Simulation summary

- HfZr₂Sn (P4/mmm, no. 123): r2SCAN mean Bader charge on hafnium atoms 0.42 e, mean Bader charge on zirconium atoms 0.61 e, mean Bader charge on tin atoms -1.65 e
- BaRhAsO₆ (P312, no. 149): r2SCAN E_hull 96 meV/atom, cohesive energy 4.66 eV/atom, crystallographic density Dx 5.31 g/cc
- RbLiCrO4 (P63): r2SCAN absolute value of eQV_zz/h at the lithium nucleus 0.031 MHz, frequency of the uppermost Li NQR line 0.016 MHz, main component Vzz of the EFG tensor at Cr 0.56 ×10²¹ V/m², Cr quadrupolar asymmetry parameter ηQ 0.00, absolute value of eQV_zz/h at the chromium nucleus 2.04 MHz, frequency of the uppermost Cr NQR line 1.02 MHz
- Zr₄NiCu (P4/mcc, no. 124): r2SCAN shear modulus of elasticity 15.6 GPa, elastic modulus (E) 44.7 GPa, Poisson's ratio ν 0.44, crystallographic density Dx 7.22 g/cc, hydrostatic bulk modulus 116 GPa, universal anisotropy 2.2
- Ho5Tl3 (P63/mcm): r2SCAN mean Bader charge on holmium atoms 1.25 e, mean Bader charge on thallium atoms -2.08 e
- Zr₅In₄Ga (P4/mmm, no. 123): r2SCAN free-carrier plasma energy without interband screening 4.49 eV, smallest principal Drude plasma energy ħω_p 2.44 eV, ħω of the lowest plasmon 14.50 eV, solar absorptance of an opaque sample 46 %, luminous transmittance of a 10 nm thick film 29 %, hyperbolic window width 0.00 eV
- Tl2NpI2Cl4 (I4/mmm): r2SCAN+U mean Bader charge on thallium atoms 0.75 e, mean Bader charge on neptunium atoms 2.21 e, mean Bader charge on iodine atoms -0.54 e, mean Bader charge on chlorine atoms -0.66 e
- RhIrO₄ (Cmmm, no. 65): r2SCAN ρλ along the worst axis 18.9 ×10⁻¹⁶ Ω m²